Calculated properties

alpha-quartz silicon dioxide (space group P3221), Si-site vacancy next to a Sn-for-Si substitution, N↑ − N↓ equivalent to 0 μB at q = -2 and 1 μB at q = -3 by HSE06 (remark: the same atoms are lower as another defect; it has rearranged away from the named sites; one charge is never the lowest (negative U); an unsure charge correction) -> (2−/3−) CTL above the VBM 7.17 eV, (2−/3−) CTL below the CBM 0.65 eV
HfZrO4 (hafnium zirconate) (space group Pc), Sc-for-Hf substitution next to a F-for-O substitution, alloy with ordered site occupancies, energetically preferred defect structure taken separately for each charge by HSEsol (remark: its two charges lie on unlike sites or axes; not checked against measurements) -> (−/2−) CTL above the VBM 5.48 eV, pressure dependence of the (-1/-2) level above EV, d(ET − EV)/dP 15 meV/GPa, pressure dependence of the (-1/-2) level depth below EC, d(EC − ET)/dP -1 meV/GPa
wurtzite zinc(II) oxide (space group P63mc), Zn-site vacancy next to a Ga-for-Zn substitution, N↑ − N↓ equivalent to 2 μB at q = +1 and 1 μB at q = 0 by r2SCAN (remark: less sure for a partly filled level; one charge would lose its carrier to a band; this method missed its lab check) -> (+/0) CTL above the VBM -0.12 eV, (+/0) CTL below the CBM 1.37 eV
4H-carborundum, C-site vacancy next to a vanadium-for-Si substitution, hexagonal (h) C site and quasicubic (k) Si site, spin moment 1 μB (q = +2) and 2 μB (q = +1), metastable at q = +1 by HSE06 -> (2+/+) CTL above the VBM 0.41 eV, (2+/+) CTL below the CBM 2.73 eV
rutile stannic oxide, Mg-for-Sn substitution, N↑ − N↓ equivalent to 1 μB at q = -1 and 0 μB at q = -2 by HSE06 -> (−/2−) CTL above the VBM 1.20 eV, (−/2−) CTL below the CBM 1.66 eV
1T-ZrS2 (monolayer, free-standing), defect: In adatom by rev-vdW-DF2 (remark: a shallow level, mostly set by the cell's size; depends on the cell's size; such values missed their lab check) -> (+/0) CTL above the VBM 0.94 eV, (+/0) CTL below the CBM 0.20 eV, charge-state transition energy E(+1/0) on the absolute vacuum scale -5.66 eV
cubic diamond (carbon), interstitial H next to a substitutional Al atom, N↑ − N↓ equivalent to 1 μB at q = -1 and 0 μB at q = -2 by r2SCAN (remark: the pair isn't bound at some charges; this method missed its lab check) -> (−/2−) CTL above the VBM 4.31 eV, (−/2−) CTL below the CBM 0.04 eV
alpha-aluminium oxide, interstitial W, N↑ − N↓ equivalent to 0 μB at q = 0 and 1 μB at q = -1 by HISS (remark: one charge is never the lowest (negative U); this method missed its lab check) -> (0/−) CTL above the VBM 8.14 eV, (0/−) CTL below the CBM 1.30 eV